DFT results

* orthorhombic La$_4$Mg$_3$ [Cmmm], Sn at the Mg position (Sn$_{Mg}$), 1-in-12 replacement: r2SCAN substitution energy -1.80 eV
* trigonal Al$_2$Ta$_4$CN [P$\bar{3}$m1], O at the N position (O$_{N}$), 1-in-4 replacement: PBEsol (remark: doubtful) substitution energy -0.32 eV
* tetragonal InHg$_2$AgTe$_4$ [I$\bar{4}$2m], Cd at the Hg position (Cd$_{Hg}$), 1-in-8 replacement: MACE-MPA-0 (machine-learned potential) substitution energy -0.59 eV
* orthorhombic yttrium orthoscandate (YScO$_3$) [Pnma], Re at the Sc position (Re$_{Sc}$), 1-in-8 replacement: HSE06 substitution energy 7.49 eV
* ZrPdSi [Pnma], Ti substituting for Zr, 1 in 8: r2SCAN substitution energy 0.66 eV
* tetragonal Ga$_8$PAs$_7$ [I$\bar{4}$2m], Sn at the Ga position (Sn$_{Ga}$) (next to 3 As and 1 P), 1-in-16 replacement: r2SCAN (remark: doubtful) substitution energy 1.72 eV
* Heusler FeCo2Ge [Fm-3m], Re substituting for Fe, 1 in 8: r2SCAN (remark: doubtful: it includes the strain energy of another functional's geometry) substitution energy 1.57 eV
* Y6SbP2Se3 [P-1], Cl substituting for P, 1 in 6: mBEEF (remark: doubtful: it includes the strain energy of another functional's geometry) substitution energy 1.27 eV
* cubic InCuPtMg [F$\bar{4}$3m], Co at the Cu position (Co$_{Cu}$), 1-in-8 replacement: MS-B86bl (remark: doubtful: it includes the strain energy of another functional's geometry) substitution energy 0.20 eV
* trigonal Cu$_2$AgSrSb$_2$ [P$\bar{3}$m1], K at the Sr position (K$_{Sr}$), 1-in-4 replacement: vdW-DF-cx (remark: doubtful: it includes the strain energy of another functional's geometry) substitution energy 1.47 eV
* inverse spinel diiron nickel tetraoxide [Imma], Cr at the Ni position (Cr$_{Ni}$), 1-in-4 replacement: r2SCAN substitution energy -2.94 eV
* Co-åkermanite (CoCa$_2$Si$_2$O$_7$), Na at the Ca position (Na$_{Ca}$), 1-in-8 replacement: r2SCAN substitution energy 3.15 eV
* tetragonal Zn$_3$CdTe$_4$ [P$\bar{4}$m2], Sb at the Te position (Sb$_{Te}$) (next to 2 Cd and 2 Zn), 1-in-16 replacement: LDA substitution energy 1.32 eV
* triclinic AgPdF$_6$ [P$\bar{1}$], O at the F position (O$_{F}$) (site 1 of 6), 1-in-36 replacement: SevenNet-0 (machine-learned potential) (remark: doubtful) substitution energy 2.15 eV
* Ca2MgRuO6 [C2/m], Li substituting for Mg, 1 in 4: r2SCAN substitution energy 3.08 eV
* cubic RuTaBa$_2$O$_6$ [Fm$\bar{3}$m], In at the Ta position (In$_{Ta}$), 1-in-4 replacement: MACE-MPA-0 (machine-learned potential) substitution energy 5.59 eV